First-principles data

formula; space group; system; functional; remark; result; measured
trigonal MgCdZnO3; P3m1; neutral interstitial lithium atom, relative to the pure elements, supercell of 36 atoms; MACE-MPA-0+D3(BJ) (machine-learned potential); -; formation energy -1.3 eV; -
trigonal In2PSb(11-20) surface; P3m1; 8.7 Å thick; PBE; doubtful: it includes the strain energy of another functional's geometry; surface energy σ 0.3 J m⁻²; -
trigonal HfZrTiN3; P3m1; neutral vacant hafnium site, 24-atom supercell; r²SCAN; -; density of states N(E) averaged over approximately EF ± 0.4 eV 0.312 states/eV per atom; -
rhombohedral Ag6BiSbSe6; R3; -; PBE; -; mean atomic volume 26 Å³/atom; -
orthorhombic GeSi3O8(001) surface; Immm; 9.1 Å thick; HSE06@PBE; -; electron affinity (EA) 4.7 eV; -
rhombohedral LaOF(0001) surface; -; 13.4 Å thick; HSE06@PBE; -; VBM depth below vacuum 6.7 eV; -
monoclinic VMoNi4(110) surface; C2/m; 4.9 Å thick; r²SCAN; doubtful: it includes the strain energy of another functional's geometry; surface energy σ 3.1 J m⁻²; -
Ga2AsBi; R3m; (11-20) surface, 6.3 Å film; LDA; -; E_vac − EF 4.8 eV; -
MgCuAl2; Cmcm; neutral Cu vacancy, 32-atom cell; r²SCAN; -; density of states N(E) averaged over approximately EF ± 0.4 eV 0.264 states/eV per atom; -
SnP; I4mm; -; PBE; -; "density of states N(E) averaged over approximately EF ± 0.2 eV 0.248 states/eV per atom; mean magnitude of the group velocity on the Fermi surface 13.58 10⁵ m/s"; -
ScAgGe; -; (10-10) film, about 8 Å thick (on the ordered crystal's own axes), with Zn for the outermost Ag; PBEsol; -; E_vac − EF 4.0 eV; -
rhombohedral SbNiO3; R3; nitrogen incorporated on the oxygen sublattice (site 2 of 2), 1/24 substitution; PBE; -; "total magnetic moment per cell 1 Bohr magnetons; maximum local spin moment 1.447 Bohr magnetons"; -
orthorhombic Sr2PdO3; Immm; neutral vacant oxygen site (next to 2 Pd), 30-atom supercell; LDA; doubtful; calculated max. energy gap near EF 0.470 eV; -
rhombohedral Al2O3; R-3; cerium incorporated on the aluminum sublattice (site 2 of 3), 1/16 substitution; PBEsol; doubtful: it includes the strain energy of another functional's geometry; energy of substitution 2.2 eV; -
monoclinic LiSbSe2(010) surface; Cm; 8.4 Å thick; HSE06@PBE; -; electron affinity (EA) 4.5 eV; -
orthorhombic AlIn3P2As2; Fmm2; -; PBEsol; -; "crystallographic density Dx 4.778 g/cm^3; mean distance to the closest neighbouring atom 2.469 Å; a-axis lattice constant 8.295 Å; b-axis length 8.323 Å; length of lattice vector c 11.74 Å; In–neighbour distance averaged over the 4 closest atoms 2.587 Å"; -
cubic MoAl12; Im-3; neutral interstitial aluminum, Mo-rich environment, 26 atoms per supercell; PET-OMAD-S (machine-learned potential); -; formation energy 2.2 eV; -
cubic Ga4SbAs3; P-43m; -; PBEsol; -; mixing energy relative to GaSb and GaAs in the F-43m structure 22.45 meV/atom; -
alpha-LiH2N; -; carbon incorporated on the nitrogen sublattice, 25% C doping; PBEsol; -; "calculated max. energy gap near EF 1.478 eV; calculated electronic gap between occupied and empty levels 1.122 eV"; -
ilmenite-type MgSnO3(11-20) surface; -; 10.6 Å thick; HSE06; -; electron affinity (EA) 5.0 eV; -
hexagonal TaSe2; P63/mmc; atomically thin sheet, number of layers: 1; PBE+D3(BJ); -; cleavage energy Ecl 0.6 J m⁻²; -
tetragonal Sr2AlNbO6; P4/mmm; -; r²SCAN; doubtful; average electron effective mass 0.44 mₑ; -
2H-WTe2; P63/mmc; sheet, 1 layer; PBE; -; directionally averaged hole effective mass (harmonic mean) 0.418 mₑ; -
MgZn2O3; P3m1; neutral Mg interstitial, under +0.75% of biaxial strain in the (0001) plane ({111} on the underlying cubic axes), 24-atom cell; PBE; -; greatest distance moved by any host atom 2.350 Å; -
delta-TiH2(111) surface; -; 17.9 Å thick; LDA; -; density of states N(E) averaged over approximately EF ± 0.2 eV 0.691 states/eV per atom; -
orthorhombic K2NaAlAs2(010) surface; Ibam; 15.1 Å thick; r²SCAN; -; VBM depth below vacuum 2.0 eV; -
rhombohedral Al2PAs; R3m; neutral interstitial arsenic, 28-atom supercell; optB86b-vdW; doubtful: the moment doesn't fit the electron count, so bands are partly filled on this k-mesh; "total magnetic moment per cell 0.829 Bohr magnetons; maximum local spin moment 0.144 Bohr magnetons"; -
rhombohedral Bi2Te3; R-3m; atomically thin sheet, number of layers: 1; PET-OMAD-S+D3(BJ) (machine-learned potential); -; E_form -0.1 eV/atom; -
monoclinic ZrTi2SnS8; Pm; -; LDA; -; density of states N(E) averaged over approximately EF ± 0.4 eV 0.178 states/eV per atom; -
Cr; Im-3m; (110) surface, 10.1 Å film; PBE; doubtful; E_vac − EF 4.8 eV; Cr (Im-3m): work function 4.5 eV (in vacuum)
Nb2VSn; Ama2; (010) surface, 7.3 Å film; r²SCAN; -; density of states N(E) averaged over approximately EF ± 0.2 eV 1.009 states/eV per atom; -
tetragonal YSc2InN4(100) surface; I4/mmm; 9.3 Å thick; RPBE; -; electron affinity (EA) 2.3 eV; -